According to PET-OMAD-S (machine-learned potential), In6PSb5 (Pmm2) has a ΔEf of -0.1 eV per atom. At the PBEsol level, Zn5PbTe6 (No. 156) shows an electron effective mass m* of 0.60 m_e. According to PBEsol, Ni3Co3FeMn (No. 99) ((001) plane strained biaxially by +3.6%) has a cell parameter a of 3.611 Å, a cell length c of 6.674 Å, a calculated density of 8.849 g cm⁻³, an avg. NN distance rNN of 2.439 Å, a distance from manganese to the closest atom in its first coordination shell of 2.469 Å and a longest Mn–neighbour distance in the first coordination sphere of 2.553 Å. At the PET-OMat-S (machine-learned potential) level, HfSr2Se4 (No. 11) shows a volume per atom of 32 Å^3/atom. At the LAK level, Sr2CoNbO6 (Fm-3m) (remark: doubtful: it includes the strain energy of another functional's geometry) shows a ΔEf of -2.8 eV per atom. According to r2SCAN, Ba3Bi2P4 (C2/c) (on the lattice of Ba3In2P4) has an avg. NN distance rNN of 2.682 Å and an average nearest-neighbor distance at the 4-coordinate Bi site of 2.904 Å. At the HSE06+D3 level, Ge2H8N2 (No. 14) shows an electron effective mass m* of 0.64 m_e. According to r2SCAN, Cu3SrGe4O12 (No. 204) ((001) plane strained biaxially by +2%) has a maximum site-projected spin moment of 0.669 μB, a strain energy Es of 10.03 meV per atom and a mean in-plane normal stress in the tension-positive convention of 8.521 GPa. At the PBEsol+DMFT level, Pb2CoFe4 (No. 166) shows a largest lasting magnetic moment of any d shell in the paramagnetic regime of 2.248 μB and an instantaneous d-shell moment (maximum over sites) of 2.560 μB. According to EV93, MgSiO3 (No. 14) has an electron effective mass m* of 0.46 m_e. According to PBEsol, AlHfZr4N6 (No. 12) ((001) plane strained biaxially by +1%) has a volume per atom of 13 Å^3/atom. At the vdW-DF-cx level, ZrTeSe (No. 164) (at the lattice parameters of PdTeSe) shows a N(E) within ~0.4 eV of EF of 0.394 states/eV per atom. According to TASK, CrN (No. 139) (uniaxially strained by -1% along [100]) has a magnetization M of 0.0 μ_B/atom. At the HISS+SOC level, ordered Mg0.375Zn0.625S0.75Te0.25 (No. 156) shows a calculated direct band gap of 1.446 eV and a hole effective mass (harmonic mean over directions) of 0.296 m_e. At the PET-MAD-S 1.6 (machine-learned potential) level, Ca2SnO4 (Pbam) (+1.5% biaxial strain in the (001) plane) shows a strain energy Es of 4.483 meV per atom and a mean in-plane normal stress in the tension-positive convention of 3.657 GPa. At the PET-MAD-S 1.6+D3(BJ) (machine-learned potential) level, ordered Ge1.5Si1.5N4 (No. 146) shows a min. optical phonon freq. at Γ (imag. as negative) of 176.4 cm-1. According to HSE06+D3(BJ), InSbSe2Te (No. 156) has a ΔEf of -0.4 eV per atom. According to PET-OMat-S (machine-learned potential), ZnMnF4 (No. 30) (remark: not the ground state) has a Debye characteristic temperature from elastic data of 358.2 K. According to PBEsol+DMFT, CoTi (No. 221) (uniaxially strained by -3.6% along [111]) has a largest lasting magnetic moment of any d shell in the paramagnetic regime of 0.389 μB, an instantaneous d-shell moment (maximum over sites) of 1.625 μB and a quasi-particle mass in units of the bare band mass of 1.542. At the r²SCAN+D3(BJ) level, Sn3MgO4 (No. 99) (under an applied pressure of 0.5 GPa) shows a volume per atom of 17 Å^3/atom. According to PET-OMAD-S (machine-learned potential), Ge2Sn4Se5Te (No. 156) has a volume per atom of 25 Å^3/atom. According to LDA (VWN), NiCo3Al4 (P4/mmm) has a N(E) within ~0.2 eV of EF of 0.587 states/eV per atom. According to PET-MAD-S 1.6 (machine-learned potential), Hf6GeAs2 (No. 189) (42% unlike-species pairs, P-62m ordering) has a C44 of 80.23 GPa, a highest Gamma-point phonon wavenumber of the calculated cell of 272.3 cm-1, a relative energy vs. the P-62m ordering with 50% heteroatomic pairs of 1.963 meV per atom, a Poisson's ratio (Voigt–Reuss–Hill average) of 0.291, a longitudinal wave velocity of the polycrystalline aggregate of 4.173 km s⁻¹ and a S-wave velocity of the polycrystalline material of 2.264 km s⁻¹. According to AM05, AgAsF4 (No. 31) (remark: doubtful) has a hole effective mass (harmonic mean over directions) of 4.342 m_e.